DFT results

trigonal Ru2PbS6 [P-31m, trigonal], at p = 2 GPa by WC → theoretical energy band gap 0.00 eV